First-principles data

Crystal	System	Theory	Remark	Result
isolated Co adatom on a pseudomorphic Ir monolayer on Ru(0001)	-	r²SCAN+rVV10	the added element's arrangement is assumed	nearest-neighbor Ir distance at the lowest-energy site 2.45 Å; elevation above the unadsorbed surface's outermost atom at the energetically lowest site 1.88 Å; Bader charge at the lowest-energy site 0.47 e; adatom local spin magnetic moment, magnitude, by Hirshfeld analysis at the energetically most favorable site 2.23 Bohr magnetons; energy of the hcp hollow relative to the fcc hollow -0.042 eV
isolated neutral S–La diatomic system	lowest electronic state found, head-on collision, by centre-of-mass energy	scalar-relativistic Hartree-Fock	not checked against measurements	distance of closest approach at 1 eV 1.884 Å; distance of closest approach at 3 eV 1.814 Å; distance of closest approach at 10 eV 1.655 Å; distance of closest approach at 30 eV 1.435 Å; distance of closest approach at 100 eV 1.139 Å; distance of closest approach at 300 eV 0.847 Å
Si₀.₅Ge₀.₅(100)-(2×1):F (one F per dimer atom)	etch step (*GeF)(*Si)2SiF + HF(g) → (*GeF)(*Si)SiF2 + *SiH (HF breaking the Si-Si back bond), at the Si that starts bonded to F at 1.60, Si at 2.35, Si at 2.36 and Ge at 2.47 Å, whose 2.36 Å bond breaks, 1.22 nm² cell	r²SCAN+rVV10	its k-points omit Γ, so the gap may be too wide; one random arrangement of the alloy	E_HOMO (slab, before reaction, vs. vacuum) -7.05 eV; lowest unoccupied orbital energy of the initial slab on the absolute vacuum scale -5.64 eV
bcc Mo Σ9 (114)[11̄0] symmetrical tilt grain boundary containing Ti	substituting for Mo, 4.75 solute atoms per nm²	r²SCAN + Landauer transport	this method missed its lab check on pure metals' clean boundaries; may not be converged	solute-induced increase in specific grain boundary resistance 0.037 fΩ m²; RA product 0.927 fΩ m²; ⟨R⟩, average electron reflection probability 53.3 %; Landauer conductance per unit cross-sectional area 0.5744 ×10¹⁵ S/m²
Si-site P at the commensurate tetragonal WSi₂(110)/TiN(111) heterointerface, Ti-terminated on the TiN side	one solute atom per 0.71 nm², matched at 4:9 surface cells, rotated by 0.2°, TiN strained by 1.2% and 0.4%	RPBE	the same calculation in r2SCAN missed its lab check; an idealized interface, with no sites tried inside the TiN; the conductor would break within itself first	Rice-Wang embrittlement energy per solute atom, signed negative for embrittlers and positive for cohesion enhancers, solute ending up on the WSi₂ fracture surface 0.03 eV
O-vacancy defect near the SiO₂/Si(001) interface, structure 2	1.4 Å into the Si from interface 1, total charge 0, reaction: Si-Si + H2 → Si-H + H-Si	HSE06 + transition-state theory with a kT/h prefactor	one path at one site in one model; may include a change elsewhere in the stack; the reactants have a lower arrangement; not checked against measurements	lg(kf/s⁻¹), ZPE-corrected, at 125 °C -14.0; lg(kf/s⁻¹), ZPE-corrected, at 400 °C -2.8
aqueous cleavage of the Si-N bond of Si(NHSiH3)2(OH)-NHSiH3 (a cluster model of silicon nitride) by NH2OH (by its O)	3 further explicit waters, etchant at 1 mol/L, associative path	PBE0-D3(BJ)/SMD//B3LYP-D4	this method missed its lab check; ωB97M-V's Si-N barriers are far below those from measured etch rates	ΔG‡ at 25 °C (maximum rise in G from the reactants or any prior minimum) 58.2 kJ/mol; log10 of the per-bond transition state theory rate in s⁻¹ at 25 °C in 1 M etchant 2.6
a-InGaZnO₄ (low density, 4.75 g/cc)	Ga atom (bonded to 4 O at 1.80 to 1.90 Å), defect-free, quenched sample 2	r²SCAN with semicore states	such values missed their lab check; a learned potential made the glass	⁷¹Ga C_Q 22.0 MHz